DFT results

r2SCAN+rVV10 run on InV4Te8 (indium vanadium telluride) (F-43m) finished: V/N = 27.4 Å³ per atom
r2SCAN+rVV10 shifted to the HSE06 gap run on AgB2F8 (C2/m) finished: static index of refraction (electronic only) = 1.55, high-frequency dielectric constant = 2.42, n(589 nm) = 1.61, Δn(λ → ∞) = 0.283, birefringence at a wavelength of 589 nm = 0.375, Abbe number = 9.9
HSE06 hybrid DFT run on La2GaN3 (lanthanum gallium nitride) (C2/c) finished: calculated VBM–CBM gap = 2.62 eV
r2SCAN+rVV10 run on CrKP2SeS6 (C2) finished: electron occupation of the 3p subshell per potassium atom = 6.0, mean energy of the filled potassium 3p states measured from the valence band edge = -13.15 eV, electron occupation of the 3d subshell per chromium atom = 4.7, mean energy of the filled chromium 3d states measured from the valence band edge = -1.79 eV, electron occupation of the 3p subshell per phosphorus atom = 2.8, electron occupation of the 4p subshell per selenium atom = 4.3
r2SCAN+rVV10 run on Ag2Cl13 (silver chloride) (P-1) finished: elastic tensor component C44 = 5.5 GPa, elastic tensor component C55 = 4.8 GPa, elastic tensor component C66 = 2.3 GPa, elastic tensor component C14 = 1.3 GPa, elastic tensor component C15 = -2.1 GPa, elastic tensor component C16 = 0.5 GPa
r2SCAN meta-GGA run on intermetallic HfPdCuAl (P-6m2) finished: Drude plasma frequency = 3.84 eV, vF,rms = 4.07 ×10⁵ m/s, ρ0 × λ = 15.2 ×10⁻¹⁶ Ω m², min. plasma freq. = 2.43 eV, maximum plasma frequency = 4.38 eV, ρλ along the most favorable axis = 12.4 ×10⁻¹⁶ Ω m²
r2SCAN meta-GGA run on intermetallic Ta3Mo2Mn (Cmmm) finished: calculated band gap including spin-orbit coupling = 0.00 eV
r2SCAN meta-GGA run on intermetallic Ta13Sn3 (Amm2) finished: N(EF) = 0.71 per eV per atom